DFT results

## SiO2(101) (α-cristobalite, 4.9 single silanols/nm²), band of the Si-O stretch of O bonded to Hf and Si (mixed with the Hf-O stretch of O bonded to Hf and Si; O-C stretch of CH3 bonded to O; one mode per cell) at the reacting site before the step O-Hf(OMe)3* + H2O → O-Hf(OH)(OMe)2* + MeOH (earlier: Hf(OMe)4 monomer binds at O-H and loses OMe as MeOH), in-plane cell area of 1.6 nm²
rev-vdW-DF2 results
remark: such values missed their lab check in r2SCAN+rVV10
harmonic frequency ω: 1006 cm-1